compound, symmetry, theory, V/N [A^3/atom]
Pt3Ag2, "C2/m, #12", LDA, 15
Na2AgBi, "Cmcm, #63", r2SCAN, 27